DFT results

compound; space group; case; method; electron effective mass [m_e]
Bi2Si3O9; P6_3/m; uniaxial [1-100] strain of +2.4%; r2SCAN meta-GGA; 0.89